We ran PET-OMat-S (machine-learned potential) on anatase TiO2 (space group I41/amd) (+4.5% shear strain between [100] and [001]) and found that its lowest optical phonon at the zone centre (negative if imaginary) is 101.0 cm⁻¹.

When a sheet of MoS2 (on the lattice of MoSe2) is calculated with PET-OMat-S (machine-learned potential), the lowest optical phonon at the zone centre (negative if imaginary) is 260.9 cm⁻¹.

When PbHgSTe (space group P4/mmm) is calculated with PBEsol, the lowest optical phonon at the zone centre (negative if imaginary) is -55.55 cm⁻¹.

When 2H-WSe2 (space group P63/mmc) (+2% uniaxial strain along [11-20]) is calculated with CHGNet 0.3.0+D3(BJ) (machine-learned potential), the lowest optical phonon at the zone centre (negative if imaginary) is 16.89 cm⁻¹.